First-principles data

With r2SCAN ΔSCF on r2SCAN+rVV10 geometries, we obtain for a C atom (bonded to O and 2 C, and to Rh of the surface; C-O 1.36 Å, C-C 1.47 to 1.51 Å, C-surface Rh 2.16 Å) of intact adsorbed acetylacetone (enol) on uncovered (111) face of rhodium (coverage 1.01 × 10¹⁴ cm⁻²) (remark: its lab check passed, but had no case like this) a C 1s BE (vs. E_F, one-point calibration to experiment) of 285.15 eV.
With RPBE ΔSCF on r2SCAN+rVV10 geometries, we obtain for a C atom (bonded to 3 H and C; C-C 1.52 Å) of intact adsorbed acetylacetone (enol) on bare CoSi2(111), ending in a Si-Co-Si trilayer (coverage 0.91 per nm²) (remark: its lab check passed, but had no case like this) a C 1s BE (vs. E_F, one-point calibration to experiment) of 284.31 eV.
With PBEsol ΔSCF on r2SCAN+rVV10 geometries, we obtain for a C atom (in C6O6W; bonded to O and W; 4.3 Å above the adsorbate-free surface's top heavy atom) of reacted W(CO)6 (inserted into a surface Si-N bond) on amorphous Si3N4 with 4.3 NH2 and 4.3 NH per nm² (coverage 0.86 per nm²) (remark: its lab check passed, but had no case like this; one small patch, and a learned potential made the glass; the surface is metastable, as it has a lower form; other products may be lower) a C 1s core ionization energy (relative to the vacuum level of the surface with no adsorbate, calibrated using one experimental peak) of 290.00 eV.
Calculations on a C atom (in a molecule with no bond to the surface; bonded to 3 H and O) of intact adsorbed MeOH on hydroxylated α-Al2O3(0001) (15.3 bridging OH/nm²) (coverage 0.73 × 10¹⁴ cm⁻²) with PBEsol ΔSCF on r2SCAN+rVV10 geometries yield a C 1s core ionization energy (relative to the vacuum level of the surface with no adsorbate, calibrated using one experimental peak) of 290.99 eV.
Calculations on a C atom (bonded to 3 H and C; one of 3 alike) of intact adsorbed (2,4-dimethylpentadienyl)(ethylcyclopentadienyl)ruthenium on bare Ru(0001) (coverage 0.99 per nm²) with PBEsol ΔSCF on r2SCAN+rVV10 geometries (remark: its lab check passed, but had no case like this; partly dissociated, with a bond stretched by over 18%) yield a C 1s BE (vs. E_F, one-point calibration to experiment) of 284.98 eV.
With PBEsol ΔSCF on r2SCAN+rVV10 geometries, we obtain for a C atom (bonded to H and 2 C; one of 2 alike) of gaseous cyclohexene (isolated molecule) a C 1s ionization potential (IP, relative to vacuum, aligned to one experimental line) of 290.09 eV and a C 1s BE shift from C with 4 bonded H neighbors in CH4 vapor of -0.75 eV.
With RPBE ΔSCF on r2SCAN+rVV10 geometries, we obtain for a C atom (in C2H6In; bonded to 3 H and In) of the adsorbed product of the step InMe3 → InMe2* + Me* on bare Mo(110) (coverage 0.89 per nm²) (remark: its lab check passed, but had no case like this; the product may have lower forms; a charge-transfer final state, so the main line may lie higher) a C 1s BE (vs. E_F, one-point calibration to experiment) of 283.75 eV.
Calculations on a C atom (in C4H10Ga; bonded to 2 H, C and Ga, and to Ti of the surface) of reacted GaEt3 (split into C4H10Ga (on Si and Ti) and C2H5 (on Si and Ti)) on clean (001)-oriented C54 TiSi2 surface (coverage 0.64 × 10¹⁴ cm⁻²) with PBEsol ΔSCF on r2SCAN+rVV10 geometries (remark: its lab check passed, but had no case like this; the thin slab distorts; the surface is metastable, as it has a lower form; other products may be lower) yield a C 1s BE (vs. E_F, one-point calibration to experiment) of 284.67 eV.
With r2SCAN ΔSCF on r2SCAN+rVV10 geometries, we obtain for a C atom (in a molecule with no bond to the surface; bonded to 3 H and N; one of 2 alike) of intact adsorbed HNMe2 on silanol-terminated SiO2 (α-cristobalite, (101) face) with 4.9 single ≡Si–OH sites per nm² (coverage 0.61 × 10¹⁴ cm⁻²) (remark: its lab check passed, but had no case like this) a C 1s core ionization energy (relative to the vacuum level of the surface with no adsorbate, calibrated using one experimental peak) of 291.32 eV.
With PBEsol ΔSCF on r2SCAN+rVV10 geometries, we obtain for a C atom (bonded to 3 H and Ga, and to Hf of the surface) of intact adsorbed GaMe3 on clean (-111)-oriented monoclinic HfO2 surface (coverage 0.76 × 10¹⁴ cm⁻²) (remark: its lab check passed, but had no case like this) a C 1s core ionization energy (relative to the vacuum level of the surface with no adsorbate, calibrated using one experimental peak) of 288.72 eV.
Calculations on a C atom (bonded to 3 H and C; one of 2 alike) of gaseous (bis(trimethylsilyl)amido)diethylindium (InEt2(hmds)) (isolated-molecule calculation) with RPBE ΔSCF on r2SCAN+rVV10 geometries (remark: its lab check passed, but lacked some of these elements) yield a C 1s ionization potential (IP, relative to vacuum, aligned to one experimental line) of 290.17 eV and a C 1s BE shift from C with 4 bonded H neighbors in CH4 vapor of -0.67 eV.
With RPBE ΔSCF on r2SCAN+rVV10 geometries, we obtain for a C atom (bonded to H and 2 C, and to W of the surface) of intact adsorbed Ru(EtCp)2 on uncovered (110) face of tungsten (coverage 0.88 × 10¹⁴ cm⁻²) (remark: its lab check passed, but had no case like this; partly dissociated, with a bond stretched by over 18%) a C 1s BE (vs. E_F, one-point calibration to experiment) of 283.85 eV.
Calculations on a C atom (in C2H5Zn; bonded to 3 H and C) of reacted ZnEt2 (split into C2H5Zn (on Cu) and C2H5 (on Cu)) on uncovered (111) face of copper (coverage 0.67 × 10¹⁴ cm⁻²) with RPBE ΔSCF on r2SCAN+rVV10 geometries (remark: its lab check passed, but had no case like this; other products may be lower) yield a C 1s BE (vs. E_F, one-point calibration to experiment) of 284.42 eV.
Calculations on a C atom (in C5H5; bonded to H and 2 C, and to Co of the surface; one of 5 alike) of reacted MgCp2 (split into C5H5Mg (on Co) and C5H5 (on Co)) on uncovered (0001) face of cobalt (coverage 1.19 × 10¹⁴ cm⁻²) with PBEsol ΔSCF on r2SCAN+rVV10 geometries (remark: its lab check passed, but had no case like this; other products may be lower) yield a C 1s BE (vs. E_F, one-point calibration to experiment) of 284.09 eV.
Calculations on a C atom (bonded to 2 H, C and S) of intact adsorbed BuSH on uncovered (111) face of iridium (coverage 0.98 × 10¹⁴ cm⁻²) with r2SCAN ΔSCF on r2SCAN+rVV10 geometries (remark: its lab check passed, but had no case like this) yield a C 1s BE (vs. E_F, one-point calibration to experiment) of 284.81 eV.
Calculations on a C atom (bonded to 2 H, C and S) of intact adsorbed EtSH on bare TiN (100) substrate (coverage 0.86 × 10¹⁴ cm⁻²) with RPBE ΔSCF on r2SCAN+rVV10 geometries (remark: its lab check passed, but had no case like this; the hole is probably overscreened in this small cell) yield a C 1s BE (vs. E_F, one-point calibration to experiment) of 286.42 eV.
With HSE06 ΔSCF on r2SCAN+rVV10 geometries, we obtain for a C atom (in C3H7Cl2Si; bonded to 2 H, C and Si) of reacted Si(nPr)Cl3 (split into C3H7Cl2Si (on O and Zr) and Cl (on Zr)) on hydroxylated monoclinic ZrO2(-111) surface (4.5 bridging OH/nm²) (coverage 0.75 × 10¹⁴ cm⁻²) (remark: its lab check passed, but had no case like this; other products may be lower) a C 1s core ionization energy (relative to the vacuum level of the surface with no adsorbate, calibrated using one experimental peak) of 288.60 eV.
With PBEsol ΔSCF on r2SCAN+rVV10 geometries, we obtain for a C atom (in C11H21O2; bonded to 2 C and O) of reacted 2,2,6,6-tetramethyl-3,5-heptanedione (enol) (turned into C11H21O2 (with H from the slab, on Si)) on hydrogen-passivated Si(100)-2×1 surface with a single H on every dimer atom (coverage 0.42 × 10¹⁴ cm⁻²) (remark: its lab check passed, but had no case like this; other products may be lower) a C 1s core ionization energy (relative to the vacuum level of the surface with no adsorbate, calibrated using one experimental peak) of 290.49 eV.
With PBEsol ΔSCF on r2SCAN+rVV10 geometries, we obtain for diamond(100)-(2×1), with one H on each dimer atom an interior C 1s BE (depth ≈ 3 Å, vs. E_vac, one-point calibration to experiment) of 288.48 eV.
Calculations on a C atom (bonded to 2 H and 2 C) of intact adsorbed (2,4-dimethylpentadienyl)(ethylcyclopentadienyl)ruthenium on bare RuAl (110) substrate (coverage 1.00 × 10¹⁴ cm⁻²) with RPBE ΔSCF on r2SCAN+rVV10 geometries (remark: its lab check passed, but had no case like this; partly dissociated, with a bond stretched by over 18%) yield a C 1s BE (vs. E_F, one-point calibration to experiment) of 284.85 eV.
With r2SCAN ΔSCF on r2SCAN+rVV10 geometries, we obtain for a C atom (in C2H5; bonded to 2 H and C, and to Al of the surface) of reacted ZnEt2 (split into C2H5Zn (on Al) and C2H5 (on Al)) on uncovered (111) face of aluminum (coverage 0.91 × 10¹⁴ cm⁻²) (remark: its lab check passed, but had no case like this; other products may be lower) a C 1s BE (vs. E_F, one-point calibration to experiment) of 283.11 eV.
With r2SCAN ΔSCF on r2SCAN+rVV10 geometries, we obtain for a C atom (bonded to 2 H, C and Ga; C-C 1.52 Å, C-Ga 2.10 Å; one of 2 alike) of intact adsorbed GaEt3 on bare NiAl (110) substrate (coverage 1.08 × 10¹⁴ cm⁻²) (remark: its lab check passed, but had no case like this; at best metastable, as a reacted form is lower) a C 1s BE (vs. E_F, one-point calibration to experiment) of 283.29 eV.
With PBEsol ΔSCF on r2SCAN+rVV10 geometries, we obtain for a C atom (bonded to H and 2 C; one of 5 alike) of intact adsorbed aniline on a-InGaZnO4 functionalized with OH at 6.9 groups/nm² (coverage 0.86 × 10¹⁴ cm⁻²) (remark: its lab check passed, but had no case like this; one small patch, and a learned potential made the glass; the surface is metastable, as it has a lower form) a C 1s core ionization energy (relative to the vacuum level of the surface with no adsorbate, calibrated using one experimental peak) of 289.80 eV.
With PBEsol ΔSCF on r2SCAN+rVV10 geometries, we obtain for a C atom (bonded to 3 H and Ge; one of 4 alike) of gaseous tetramethylgermane (GeMe4) (isolated-molecule calculation) a C 1s ionization potential (IP, relative to vacuum, aligned to one experimental line) of 289.82 eV and a C 1s BE shift from C with 4 bonded H neighbors in CH4 vapor of -1.02 eV.